DFT results

crystal	space group	system	functional	remark	result
gas-phase dissociative ionization e⁻ + GeH3(NMe2) → GeH2(NMe2) + H⁺ + 2 e⁻	-	-	B2GP-PLYP-D3(BJ)//ωB97X-D3(BJ)	not checked against measurements	thermochemical threshold at 0 K 16.86 eV
free pair of neutral manganese and xenon atoms	-	lowest electronic state found, spin-unrestricted	scalar-relativistic r²SCAN	-	net number of unpaired electrons at 0.3 Å 1; net number of unpaired electrons at 0.35 Å 1; net number of unpaired electrons at 0.4 Å 1; net number of unpaired electrons at 0.45 Å 1; net number of unpaired electrons at 0.5 Å 1; net number of unpaired electrons at 0.6 Å 1
Si–N bond cleavage in the silicon oxynitride cluster model Si(OSiH3)2(NH2)-NHSiH3 by HF2⁻ in aqueous solution	-	3 further explicit waters, etchant at 1 mol/L, associative path	ωB97M-V/C-PCM//B3LYP-D4	this method missed its lab check; the change with temperature is unreliable; probably overstates the barrier, as another protonated group would leave first; ωB97M-V's Si-N barriers are far below those from measured etch rates	common logarithm of the transition-state theory (TST) rate per bond per second in 1 molar etchant at 80 °C 2.9
low-density amorphous InGaZnO4 (4.75 g/cm³)	-	Zn atom (neighbours O at 1.87, 1.95 and 1.97 Å; nearest metal In at 2.98 Å; 2.03 Å from the defect) at an O vacancy (charge +1; the missing O was bonded to 1 In, 1 Ga and 1 Zn; nearest metals In at 1.8 Å, Zn at 2.0 Å, Ga at 2.8 Å, In at 3.6 Å and Zn at 4.0 Å)	r2SCAN	a learned potential made the glass; this form is never the stable one in HSE06	local s spin magnetization inside the PAW sphere 0.008 electrons; np↑ − np↓ within the atomic PAW sphere 0.024 electrons; d spin density integrated over the atom's PAW sphere 0.016 electrons
cubic diindium trioxide	-	C at the O position paired with C at the O position, charge +2	r2SCAN	such values missed their lab check	average change in oxygen 1s binding energy from its perfect-crystal value for 2 atoms 2.9 Å from the defect center (initial-state approximation) 0.58 eV; average change in oxygen 1s binding energy from its perfect-crystal value for 2 atoms 3.2 Å from the defect center (initial-state approximation) 0.82 eV; initial-state O 1s core-level shift ΔEB with respect to the perfect crystal for the atom at 3.4 Å from the defect centre 0.73 eV; average change in oxygen 1s binding energy from its perfect-crystal value for 2 atoms 3.6 Å from the defect center (initial-state approximation) 1.14 eV; average change in oxygen 1s binding energy from its perfect-crystal value for 2 atoms 3.9 Å from the defect center (initial-state approximation) 0.99 eV
gas-phase reaction BiH2(NCO) → BiH2 + NCO	-	-	r²SCAN-D4//PBE0-D3(BJ)	not checked against measurements	bond dissociation enthalpy at 298 K 269.9 kJ/mol
amorphous SiO2 with 4.1 OH per nm²	-	N atom (in a molecule with no bond to the surface; bonded to 2 C and Zr; one of 3 alike) of intact adsorbed ZrCp(NMe2)3, coverage 0.69 per nm²	HSE06 ΔSCF on r²SCAN+rVV10 geometries	its lab check passed, but had no case like this; one small patch, and a learned potential made the glass; the surface is metastable, as it has a lower form; at best metastable, as a reacted form is lower	BE(N 1s) relative to E_vac of the surface prior to adsorption (single-line experimental calibration) 403.46 eV
BaAu	Pnma	r2SCAN structure, axes b < c < a	LAK + Boltzmann transport with a constant relaxation time	the same calculation in r2SCAN missed its lab check on Hall coefficients for a constant mean free path; the mean Hall coefficient's sign depends on the scattering that is assumed	295 K ordinary Hall coeff. (low field, B along a, − for electrons, + for holes) 2.62 ×10⁻¹⁰ m³/C; normal Hall coefficient at 295 K (low field along b, negative for n-type conduction) -3.49 ×10⁻¹⁰ m³/C; RH (ordinary, B → 0, B ∥ c, T = 295 K, negative if electron-like) 11.3 ×10⁻¹⁰ m³/C; directionally averaged low-field Hall coefficient R0 at T = 295 K 3.49 ×10⁻¹⁰ m³/C
cubic hafnium dodecaboride	Fm-3m, No. 225	r2SCAN structure	HSE06 + Boltzmann transport with a constant mean free path	the same calculation in r2SCAN missed its lab check	295 K ordinary Hall coeff. (low field, − for electrons, + for holes) -2.28 ×10⁻¹⁰ m³/C
a 4-layer stack of WS2 in AbA BcB CaC AbA stacking	-	sites lettered from the bottom, anions in capitals, doped by two symmetric gates, carriers at 300 K, atoms held fixed, steps are vacuum above minus below, each extrapolated to the plane midway between the outermost atoms	rev-vdW-DF2 with spin-orbit coupling	the same calculation in r2SCAN+rVV10 missed its lab check	Δφ (3×10¹³ holes/cm²) -62.7 mV; Δφ (1×10¹³ holes/cm²) -127.9 mV; Δφ (0.3×10¹³ holes/cm²) -164.1 mV; Δφ at zero carrier concentration -182.1 mV; electrostatic potential step at ne = 0.3×10¹³ cm⁻² -153.2 mV; electrostatic potential step at ne = 1×10¹³ cm⁻² -99.3 mV
Sc(cyclo[CCHCHCHCH])CpCl adsorbed on Al/Sc-terminated Al3Sc(111)	-	-	rev-vdW-DF2	-	sum of net atomic Bader charges over the adsorbate -1.17 e; work function change upon adsorption at one adsorbate per 2.03 nm² -0.30 eV; top harmonic vibrational frequency of the adsorbed species 3146 cm⁻¹
polar orthorhombic ZrO2 (space group 29) with a cation-site C fraction of 3.12%	-	stress-free, one quasi-random Zr31CO64 cell	r²SCAN+rVV10	not checked against measurements	orientationally averaged ε∞ 4.97
pristine TiN(100)	-	reaction MoF6 → MoF6* (between the inhibitors) at a full inhibitor layer of bis(dimethylamino)dimethylsilane (bound by SiMe2(NMe2)2 → SiC4H12N* + C2H6N*; 1.1 per nm²), less one molecule per cell,, 1.78 nm² cell	r²SCAN+rVV10	not checked against measurements; a lower path may exist; the top may be a constrained point on the way into the layer	ΔETS (vs. separated reactants) -1.81 eV; reaction barrier from the adsorbed state 4.05 eV
gaseous ZnEt(NH2)	-	name: amido(ethyl)zinc	PBE0-D3(BJ)//ωB97X-D3(BJ)	not checked against measurements	IP_vert 8.69 eV; adiabatic IP 8.48 eV
non-crystalline Ga2O3	-	O atom (bonded to 3 Ga; 2.73 Å from the defect) at interstitial H (charge +1; as a hydroxyl; nearest metals Ga at 2.3 Å, Ga at 2.4 Å, Ga at 2.4 Å, Ga at 2.8 Å and Ga at 3.0 Å)	r2SCAN	such values missed their lab check; a learned potential made the glass	¹⁷O C_Q -3.57 MHz; electric-field-gradient (EFG) asymmetry η 0.78
cleavage of the Si–C bond in Si(CH2SiH3)F2-CH2SiH3 (model cluster for SiC or SiCO) by aqueous OH⁻	-	3 further explicit waters, etchant at 1 mol/L, associative path	LC-ωPBE-D3(BJ)/SMD//B3LYP-D4	this method missed its lab check; the change with temperature is unreliable	common logarithm of the transition-state theory (TST) rate per bond per second in 1 molar etchant at 80 °C -6.4
H-terminated Si(110)	-	reaction H* + H* → H2(g) (recombinative desorption) at two top atoms that surface each other across a trough (Si-H and Si-H), 1.25 nm² cell	r²SCAN+rVV10	-	d(H–H) at the TS (bond formed) 0.77 angstrom; TS bond length of the shorter of the two Si–H bonds that are cleaved 2.50 angstrom; R(Si-H) in the transition-state geometry, longer of the two bonds broken 2.50 angstrom; νi(TS), lower bound 264 cm⁻¹
the aqueous reaction H3PO4 + H8O7Si5 (SMILES O[Si]12O[SiH2]O[SiH](O[SiH2]O1)O[SiH2]O2) → H11O11PSi5 (SMILES O=P(O)(O)O[Si]1(O)O[SiH2]O[SiH](O[SiH2]O)O[SiH2]O1)	-	undissociated molecules at 1 mol/L in pure water, no explicit solvent	PBE0-D3(BJ)/SMD//B3LYP-D4	checked against only a few measurements	reaction free energy at 25 °C 12.4 kJ/mol
gaseous ZrCp(OtBu)3	-	-	PBE0-D3(BJ)	-	d_min(Zr-C), central atom to ligand 2.554 angstrom; largest Zr-C separation between central Zr and a ligand C 2.566 angstrom; Zr-O bond length (central atom to ligand) 1.928 angstrom; q_IAO of the central Zr 1.50 e; QTAIM atomic charge q(Zr) at the central atom 2.52 e
cubic indium monophosphide	F-43m, No. 216	bismuth on a phosphorus site at a coherent twin boundary (CTB) on (111), a rotation twin, charge 0	r²SCAN (VASP)	not checked against measurements	segregation energy at the site closest to the fault plane (negative = bound) -0.009 eV
single lead adatom on suspended monolayer HfS2 (1T polytype) without defects	-	-	RPBE on r²SCAN+rVV10 geometries	not checked against measurements; may not be converged; assumes that the spin changes freely	through-plane migration barrier across the sheet from the landing site 4.81 eV
freestanding (001)-oriented brookite (Pbca) TiO2 film 6 cation layers thick	-	indexed on a 9.2 × 5.4 × 5.1 Å cell, at +2% biaxial strain, bare	r²SCAN+rVV10	not checked against measurements; the k-mesh can miss a band edge	EA (bulk band edge, mean of both faces) 4.67 eV
the reaction CHCH2CHC* → CCH2CHC* + H* on Rh(211)	-	-	rev-vdW-DF2	-	C-H bond length in the transition state (breaking bond) 1.56 angstrom; absolute value of the transition-state imaginary frequency, frozen slab 735 cm⁻¹; net atomic Bader charges summed over the adsorbate in the transition state -0.53 e; ZPE correction to Ea,fwd -0.13 eV
NH2/NH-terminated a-Si3N4 (4.3 NH2 nm⁻², 4.3 NH nm⁻²)	-	etch step (*N)2SiF2 + H2O(g) → (*N)SiF2(OH) + *NH (H2O breaking the Si-N back bond; once the site has reacted with 1 HF; the site also has a dative bond to *NH), at the Si that starts bonded to F at 1.64, F at 1.68, N at 1.86, N at 1.96 and N at 1.97 Å, whose 1.96 Å bond breaks, 1.16 nm² cell	r²SCAN+rVV10	one patch of a glass that a learned potential made; one site of one small amorphous model; the surface is metastable, as it has a lower form	ZPE correction to E_ads (before reaction) 0.08 eV
a-InGaZnO (In:Ga:Zn = 3:1:2)	-	Ga atom (bonded to 4 O; 3.17 Å from the defect) at an O vacancy holding two H (charge 0; as two H on metals; the missing O was bonded to 2 In, 1 Ga and 1 Zn; nearest metals In at 2.1 Å, In at 2.1 Å, Ga at 2.3 Å, Zn at 2.8 Å and Ga at 3.3 Å)	r2SCAN	not checked against measurements; a learned potential made the glass; includes a lasting rearrangement of the glass; with the core hole its sign may differ	Ga 1s XPS binding energy shift (initial-state approximation) referenced to the mean of all Ga sites in the defect-free film -0.12 eV; Ga 1s binding energy shift in the initial-state approximation, relative to the same atom without the defect 0.17 eV
gas-phase reaction Sn(NMe2)4 → Sn(NMe2)3 + NMe2	-	-	a collision-limit estimate on ωB97M(2)//PBE0-D3(BJ)	not checked against measurements	common logarithm of an upper bound on the high-pressure-limit rate constant in s⁻¹ at 200 °C -6.3; common logarithm of an upper bound on the high-pressure-limit rate constant in s⁻¹ at 300 °C -1.6; common logarithm of an upper bound on the high-pressure-limit rate constant in s⁻¹ at 400 °C 1.7
reaction Ru(chd)(CO)3* → Ru(chd)(CO)2* + CO* on Ru(0001)	-	chd: 1,3-cyclohexadiene	harmonic transition-state theory on optB88-vdW//rev-vdW-DF2	the same calculation in rev-vdW-DF2 missed its lab check on barriers	log10(k1/s⁻¹), forward step, T = 200 °C 12.0; log10(k1/s⁻¹), forward step, T = 300 °C 12.2; log10(k1/s⁻¹), forward step, T = 400 °C 12.4; log10 of the reverse rate constant in s⁻¹ at 300 °C, per site at unit coverages 5.1; reactive sticking coefficient at 300 °C (log10) 0.0
F_O defect in a-In-Zn-O (In/Zn = 1/3)	-	at an O site originally bonded to In at 2.08 Å, In at 2.11 Å, Zn at 2.15 Å, In at 2.35 Å	DD-PBE0	a learned potential made the glass; not checked against measurements; one site in one model	ΔE_rxn of O vacancy filling (½F2 reference, charge 0 → +1, EF = EC, negative when favored) -3.70 eV; ΔE_rxn of O vacancy filling (½F2 reference, charge +2 → +1, EF = EC, negative when favored) -3.81 eV
adsorbed Nb(CH3NCH2) on Si-terminated NbSi2(10-12)	-	-	RPBE//rev-vdW-DF2	the same calculation in rev-vdW-DF2 missed its lab check	formation energy relative to Nb(s), CH4(g), NH3(g) and H2(g) 1.94 eV
a-InGaZnO (In:Ga:Zn = 10:1:1)	-	In atom (bonded to 6 O at 2.01 to 2.56 Å), defect-free, quenched sample 4	HSE06 on r²SCAN geometries	such values missed their lab check, which had only other elements; a learned potential made the glass	¹¹⁵In nuclear quadrupole coupling constant (C_Q) 338 MHz
YAG (yttrium aluminium garnet)	-	Si in an interstitial position	r2SCAN	-	shortest Si–O bond length, q = +4 1.59 angstrom; shortest Si–O bond length, q = +2 1.65 angstrom; shortest Si–O bond length, q = 0 1.70 angstrom
dissociation of adsorbed CH2NH into adsorbed CHNH and H on Si/Ti-terminated C54 TiSi2(131) (a < b < c setting)	-	-	optB88-vdW//rev-vdW-DF2	not checked against measurements	reaction energy at infinite separation of the adsorbed species 0.17 eV